Computed values

r²SCAN+rVV10 run on Be [P63/mmc] finished: mean atomic volume = 7.9 A^3/atom
r2SCAN run on monoclinic zinc iodate (Zn(IO3)2) [P21] finished: electronic dielectric constant = 3.89, lowest zone-centre optical mode frequency = 60 1/cm, frequency of the highest optical mode at the Γ point (LO–TO splitting included) = 823 1/cm, mean wavenumber of the polar vibrational modes = 214 1/cm
PBEsol, for the best-conducting or the mean polarisation run on MgAuIn [F-43m], wavelength: 633, thickness: 10 finished: energy ħω_pl of the lowest plasma resonance (highest-conductivity or mean polarisation) = 2.55 eV
r2SCAN run on orthorhombic Ga3BO6 [Pna21] finished: magnetic moment per atom = 0.00 μB/atom
r2SCAN run on hexagonal NaLiS [P63/mmc] finished: density ρ = 1.95 g cm⁻³, cohesive energy of the solid = 3.22 eV per atom
r2SCAN run on orthorhombic HfAu3 [Pmmn] finished: mean atomic volume = 18.0 A^3/atom
PBEsol run on tetragonal BaAc2BeO5 [I4/mcm] finished: magnetic moment per atom = 0.00 μB/atom
PBEsol run on hexagonal KNaSn [P63/mmc], wavelength: 1064, thickness: 10 finished: CIELAB chroma C*_ab = 10, solar absorptance α_s (flat surface) = 42 %, light transmittance τ_v of a layer of thickness 10 nm under daylight illumination = 31 %, bandwidth of hyperbolic dispersion = 0.83 eV, polarised reflectance contrast ΔR at 1064 nm = 66 points
LDA run on tetragonal Li2HgCl4 [I-42m] finished: highest piezoelectric coupling k² for thickness-shear vibration = 21.9 %, maximum e31,f = 0.49 C m⁻², maximum piezoelectric energy-harvesting FOM (e31,f)²/(ε_0ε_r) = 3.5 GPa
HSE06 run on tetragonal LuThO3I [P4/nmm] finished: theoretical smallest direct gap = 4.66 eV
PBEsol run on LiSn [P2/m] finished: PBEsol orientation-averaged coefficient of linear thermal expansion α at 300 K in the full quasiharmonic approximation = 27.8 10⁻⁶/K, PBEsol percentage of the other modes' thermal expansion cancelled at 300 K by phonons that stiffen on expansion = 0.0 %, squared average CLTE at 300 K multiplied by the bulk modulus at 0 K (DFT-PBEsol) = 22.3 J/(m³ K²)
r²SCAN+rVV10 run on triclinic Sr3OI3Br [P-1] finished: magnetic moment per atom = 0.00 μB/atom
r²SCAN, averaged at 300 K run on tetragonal AcSbO4 [I41/a] finished: avg. m_h* = 7.12 m0
r2SCAN run on cubic CdRh2O4 [Fd-3m] finished: largest eigenvalue of κ_lat (r2SCAN, phonon BTE, T = 300 K) = 25.18 W/(m K), r2SCAN BTE mean free path Λ_50 at 50% thermal conductivity accumulation at 300 K = 114.0 nm, direction-averaged phonon thermal conductivity of the isotopically pure crystal at 300 K from the Boltzmann transport equation with r2SCAN = 25.48 W/(m K), 4-phonon to total scattering rate ratio for heat-carrying modes (phonon BTE, r2SCAN, 300 K) = 4 %
r2SCAN run on orthorhombic Rb2Au2Cd [Immm] finished: degree of current spin polarization (negative when minority-spin dominated) = 0.0 %
r2SCAN run on rhombohedral Na2ZnGaH2 [R3m] finished: mean atomic volume = 16.8 A^3/atom